Compound; Symmetry; System; Functional; Remark; Result
dissociative attachment of a free electron to MoCl2Br3 (gas phase, products MoCl2Br2⁻ and Br); -; -; CCSD(T)//ωB97X-D3(BJ); "not checked against measurements; a large triples correction"; thermochemical threshold E_th(0 K) -1.63 eV
amorphous In-Ga-Zn oxide (In:Ga:Zn = 5:1:6); -; "O atom (of a hydroxyl; neighbours Zn at 2.05 Å (which has 4 O), Zn at 2.06 Å (5 O), In at 2.18 Å (6 O); H at 0.999 Å; 1.0 Å from the defect) at interstitial H (charge -1; as a hydroxyl; nearest metals Zn at 2.4 Å, Zn at 2.5 Å, Zn at 2.5 Å, Ga at 2.7 Å and In at 2.8 Å)"; LAK ΔSCF on r2SCAN geometries; "a learned potential made the glass; it may ionize in a larger cell; metals trap two of the electrons, and in HSE06 such forms are almost never as stable as charge +1; includes a lasting rearrangement of the glass; without the cell's charged background, about 0.2 eV higher per unit of positive charge"; E_B(O 1s) − ⟨E_B(O 1s, defect-free film)⟩ 0.67 eV
complex formed between MoOF4 and SiCl(OSiH3)3 in the gas phase before they react to yield MoOClF3 and SiF(OSiH3)3; -; "singlet; second reactant: a molecular model of a chloride; surface modeled: silica"; ωB97M-V//ωB97X-D3(BJ); not checked against measurements; H − H(separated reactants) at 298 K -54.1 kJ mol⁻¹
amorphous SiO2 with 4.1 OH/nm²; -; "reaction [C2H3O2]* + HfCp(OMe)3 → OMe* + [C2H3O2]Hf(C5H5)(OMe)2 (HfCp(OMe)3 = (cyclopentadienyl)trimethoxohafnium) at a full inhibitor layer of acetic acid (bound by AcOH + OH* → C2H3O2* + H2O; 3.4 per nm²), less one molecule per cell,, in-plane cell area 1.45 nm²"; r2SCAN+rVV10; "one patch of a glass that a learned potential made; the slab has a lower form"; "Bader partial charge on the reacting Si atom in the transition-state structure 3.33 e; Bader partial charge on the reacting Hf atom in the transition-state structure 2.53 e"
Si(001)-(2×1):H surface (termination intact outside the sites involved); -; band of the antisymmetric Si-H stretch of SiH2 bonded to two Si (one mode per cell) at the reacting site after the step Si2H6(g) → Si2H5* + H* (at the two atoms of one dimer (bare Si and bare Si)), 2.4 nm² per periodic cell; rev-vdW-DF2; "not checked against measurements; the product may have lower forms"; out-of-plane IR intensity per cell 13 km/mol
the reaction Al(CH3)ClF* → Al(CH3)F* + Cl* on Al-terminated Al3Ti(110); -; -; rev-vdW-DF2; this method puts whole depositions too far uphill; ΔE_r (each adsorbed species calculated separately) 0.25 eV
second intermediate in the aqueous cleavage of the Si-N bond of Si(NH2)3-N(CH3)2 (a cluster model of SiCN) by F⁻; -; "3 further explicit waters, etchant at 1 mol/L, associative path; at this point: adduct"; ωB97M-V/SMD//B3LYP-D4; -; "WBI of the Si–N bond to the leaving group 0.39; partial charge on the central Si from IAO population analysis 1.75 e; partial charge on the leaving nitrogen from intrinsic atomic orbital analysis -0.49 e; new-bond Si–F Wiberg index 0.47"
solid Al2Cu2(OtBu)8; -; crystalline molecular solid, P-1 symmetry, primitive-cell Z = 1; rev-vdW-DF2; the crystal's bond lengths may be wrong, to judge by measurements; crystal density 1.272 g/cm^3
elementary step C2H5* + O* → C2H4* + OH* on Pt(111); -; -; optB88-vdW//rev-vdW-DF2; the same calculation in rev-vdW-DF2 missed its lab check; activation barrier from reactants adsorbed at infinite separation 1.29 eV
one N atom replacing one O atom in a-InGaZnO4 at a reduced density of 5.53 g/cm³; -; n-type limit (E_F at the CBM), chemical potentials set by ½N2 and ½O2, original first shell of the O site: Zn at 1.96 Å, In at 2.05 and 2.07 Å; HSE06; "a learned potential made the glass; not checked against measurements, and a related check on crystals missed; a single hole may be bound too weakly; one site in one model"; formation energy at charge 0 4.37 eV
Al5Mo; R-3c; V_Al center, Al 12c site; PBEsol + dilute-defect thermodynamics; not checked against measurements; effective defect formation energy in the stoichiometric compound at low temperature 1.13 eV
reaction AlH(dmap)* → Al(dmap)* + H* on Al-terminated θ-CuAl2(001); -; dmap: 1-dimethylamino-2-propoxide; RPBE//rev-vdW-DF2; "the saddle has no imaginary mode on a rigid slab; the surface itself rearranges"; activation energy (E_a) relative to the adsorbed reactant state 0.61 eV
reaction SiI* + H* → HI* + Si* on Si-terminated hexagonal MoSi2(10-11); -; -; rev-vdW-DF2; "this method missed its lab check; no saddle was found on the path"; barrier along the proposed path, relative to the separately adsorbed reactants 1.65 eV
V_O–2H complex near the interface of a-HfO2 on a-In2O3; -; 1.0 Å deep in a-HfO2, measured from interface 1; HSE06; "one site in one model; shallow levels aren't counted; the passivant doesn't stay bonded at the defect"; only stable charge state within the gap of amorphous In2O3 4 e
CH3F/Co(0001); -; -; detailed balance with unit sticking on optB88-vdW//rev-vdW-DF2; the same calculation in rev-vdW-DF2 missed its lab check on binding energies; "log10(k_des/s⁻¹) at 200 °C 11.8; log10(k_des/s⁻¹) at 300 °C 12.1; log10(k_des/s⁻¹) at 400 °C 12.3"
cyclic adsorbate cyclo[CHCHCHCHCHCHCHCH] on a Cu(111) slab; -; -; RPBE//rev-vdW-DF2; the same calculation in rev-vdW-DF2 missed its lab check; "adsorption energy ΔE_ads (exothermic negative) 0.15 eV; energy of formation from CH4(g) and H2(g) 11.65 eV"